DFT results

At the r2SCAN meta-GGA level, YbS2 (Pa-3) shows a magnetic moment per atom of 0.0 Bohr magnetons per atom.

At the r2SCAN meta-GGA level, Y2Ge3N4 (I-4m2, #119) shows a volumetric mass density of 5.94 g/cm³, an energy above the convex hull of competing phases of 189 meV/atom, an atomisation energy per atom of 5.08 eV/atom and a DOS at the Fermi level of 0.13 per eV per atom.

According to r2SCAN meta-GGA, SrAgAuGe (Imm2, #44) has a volumetric mass density of 8.76 g/cm³, an energy above the convex hull of competing phases of 25 meV/atom, an atomisation energy per atom of 3.53 eV/atom and a DOS at the Fermi level of 0.27 per eV per atom.

At the r2SCAN+U level, Y2NiSiO6 (C2/m, #12) shows a formation energy from the elements of -3.1 eV/atom.

According to r2SCAN meta-GGA, Ag3GaI6 (C2, #5) has a B0 of 11 GPa.

According to r2SCAN meta-GGA, Hf3MoN6 (P1, #1) has a magnetic moment per atom of 0.0 Bohr magnetons per atom.

According to r2SCAN+rVV10, Li4MnTiTa3S9 (R3m, #160) has a maximum local magnetic moment of 3.85 μ_B, a spontaneous magnetization of 0.00 T, a magnitude of the spin polarization at the Fermi level of 0.00 % and an E(lowest non-FM order) − E(FM) of -145 meV per magnetic atom.

According to r2SCAN+U, AlMo2(BO3)3 (P-3, #147) has a magnetic moment per atom of 0.0 Bohr magnetons per atom.

At the DD-r2SCANH with spin-orbit coupling level, BeGeO3 (R-3c, #167) shows a calculated bandgap of 6.5 eV.

According to r2SCAN meta-GGA, Hf2VN4 (P-1, #2) has a formation energy from the elements of -1.5 eV/atom.

At the r2SCAN+rVV10 level, Ag5SbPON (P1, #1) shows a formation energy from the elements of -0.4 eV/atom.

According to r2SCAN+rVV10, a (110) slab of Tl3In2O5(OH)5 (Pmn2_1, #31) has a surface formation energy of 1.0 J/m².

According to r2SCAN meta-GGA, Fe6Co2Al (R-3, #148) has a maximum local magnetic moment of 2.72 μ_B, a spontaneous magnetization of 2.11 T, a magnitude of the spin polarization at the Fermi level of 19 % and an E(lowest non-FM order) − E(FM) of 290 meV per magnetic atom.

According to r2SCAN meta-GGA, Sc2S3 (discandium trisulfide) (R-3c, #167) has a volumetric mass density of 2.92 g/cm³, an energy above the convex hull of competing phases of 36 meV/atom and an atomisation energy per atom of 5.53 eV/atom. Measurements on Sc2S3 (Fddd) find a density of 2.91 g/cm³ and a cohesive energy of 5.71 eV per atom (heats of formation).

According to PBEsol+DMFT at 600 K with a fixed double counting, paramagnetic, Fe2Pd3CuAl6 (Immm, #71) (double counting: fixed, bands: pbesol, kelvin: 600) has a paramagnetic DMFT band gap of 0.0 eV, a ratio of the DMFT effective mass to the band mass of 2.87, a γ_DMFT per f.u. of 44.0 mJ/(mol K²), a largest long-lived local moment of the paramagnet along a single axis from dynamical mean-field theory of 1.13 μ_B and a highest DMFT-calculated instantaneous local moment along the quantization axis of 1.89 μ_B.

At the r2SCAN meta-GGA level, AuBS2 (Cc, #9) shows a calculated direct gap Eg^dir of 1.59 eV.